Within the study of a defect (r²SCAN+rVV10, against HSE06's band edges), a H interstitial in In3KS4 [I422, #97] is found to have a defect formation energy E_f (EF at midgap, most favorable chemical potentials) of 1.64 eV.
Within the study of a defect (r²SCAN, against HSE06's band edges), a H self-interstitial in H6Mg2Ru [Fm-3m, #225] is found to have a defect formation energy E_f (EF at midgap, most favorable chemical potentials) of 0.68 eV.
An O vacancy in BaLi2O2 [Pnma, #62] was studied in the study of a defect (r²SCAN, against HSE06's band edges), where its defect formation energy E_f (EF at midgap, most favorable chemical potentials) equals -0.38 eV.
A P dopant on a S site in BeS2Zn [I-42d, #122] was studied in the study of a defect (r²SCAN+rVV10, against HSE06's band edges, with one trapped carrier's self-interaction removed), where its defect formation energy E_f (EF at midgap, most favorable chemical potentials) equals 0.80 eV.
Interstitial H in CsCuO [Cmcm] was studied in the study of a defect (r²SCAN+rVV10, against HSE06's band edges), where its defect formation energy E_f (EF at midgap, most favorable chemical potentials) equals 1.92 eV.
Within the study of a defect (r²SCAN+rVV10, against HSE06's band edges), a Li dopant on a Be site in Be3I2Te2 [P-4m2, #115] is found to have a defect formation energy E_f (EF at midgap, most favorable chemical potentials) of 0.64 eV.
Within the study of a defect (r²SCAN, against HSE06's band edges, with one trapped carrier's self-interaction removed), a H interstitial in O5SSn [C2/c, #15] is found to have a defect formation energy E_f (EF at midgap, most favorable chemical potentials) of -0.16 eV.
Within the study of a defect (r²SCAN, against HSE06's band edges), a H interstitial in CdRh2Se4 [Fd-3m, #227] is found to have a defect formation energy E_f (EF at midgap, most favorable chemical potentials) of 1.59 eV.
A P dopant on a S site in BLaS3 [Pna2_1, #33] was studied in the study of a defect (r²SCAN, against HSE06's band edges), where its defect formation energy E_f (EF at midgap, most favorable chemical potentials) equals 2.13 eV.
Within the study of a defect (r²SCAN+rVV10, against HSE06's band edges), a H interstitial in Cl9Cs3Tl2 [P-3m1, #164] is found to have a defect formation energy E_f (EF at midgap, most favorable chemical potentials) of -0.48 eV.
Within the study of a defect (r²SCAN, against HSE06's band edges), a H interstitial in Al2Te4Zn [Pc, #7] is found to have a defect formation energy E_f (EF at midgap, most favorable chemical potentials) of 1.47 eV.
Within the study of a defect (r²SCAN+rVV10, against HSE06's band edges, with one trapped carrier's self-interaction removed), Pb on Bi's site in BiCl3 [Pnma] is found to have a defect formation energy E_f (EF at midgap, most favorable chemical potentials) of 0.58 eV.
Within the study of a defect (r²SCAN+rVV10, against HSE06's band edges), a Pb dopant on a Bi site in BiKSe2 [R-3m, #166] is found to have a defect formation energy E_f (EF at midgap, most favorable chemical potentials) of 0.14 eV.
Within the study of a defect (r²SCAN, against HSE06's band edges), a H interstitial in AsB [R3m, #160] is found to have a defect formation energy E_f (EF at midgap, most favorable chemical potentials) of 2.65 eV.
A H interstitial in La2S5Zr [Pnma, #62] was studied in the study of a defect (r²SCAN, against HSE06's band edges), where its defect formation energy E_f (EF at midgap, most favorable chemical potentials) equals 1.19 eV and its formation energy of H_i⁺ at the VBM equals 0.25 eV.
Within the study of a defect (r²SCAN, against HSE06's band edges), a H self-interstitial in FeH6Mg2 [Fm-3m, #225] is found to have a defect formation energy E_f (EF at midgap, most favorable chemical potentials) of 1.11 eV.
Within the study of a defect (r²SCAN, against HSE06's band edges), a H interstitial in Bi2Ca2Sr [P-3m1, #164] is found to have a defect formation energy E_f (EF at midgap, most favorable chemical potentials) of 1.27 eV.
Within the study of a defect (r²SCAN+rVV10, against HSE06's band edges), a H interstitial in LuTe3Y [R-3, #148] is found to have a defect formation energy E_f (EF at midgap, most favorable chemical potentials) of 1.61 eV.
A P dopant on a S site in Al2S2Te [I4_1md, #109] was studied in the study of a defect (r²SCAN+rVV10, against HSE06's band edges), where its defect formation energy E_f (EF at midgap, most favorable chemical potentials) equals 0.64 eV.
A H interstitial in K2S3Ti [C2/c, #15] was studied in the study of a defect (r²SCAN+rVV10, against HSE06's band edges, with one trapped carrier's self-interaction removed), where its defect formation energy E_f (EF at midgap, most favorable chemical potentials) equals 1.15 eV.
Within the study of a defect (r²SCAN, against HSE06's band edges), Li on Mg's site in Mg8Os3SiH18 [Pm-3m] is found to have a defect formation energy E_f (EF at midgap, most favorable chemical potentials) of 0.61 eV.
Within the study of a defect (r²SCAN, against HSE06's band edges), a N dopant on an O site in KO5Tl3U [P2_1/m, #11] is found to have a defect formation energy E_f (EF at midgap, most favorable chemical potentials) of 3.07 eV.
Within the study of a defect (r²SCAN, against HSE06's band edges), a H interstitial in Ag2S3Te [Cc, #9] is found to have a defect formation energy E_f (EF at midgap, most favorable chemical potentials) of 1.17 eV.
Within the study of a defect (r²SCAN+rVV10, against HSE06's band edges, with one trapped carrier's self-interaction removed), a H interstitial in BiIMg2 [I-42d, #122] is found to have a defect formation energy E_f (EF at midgap, most favorable chemical potentials) of 1.09 eV.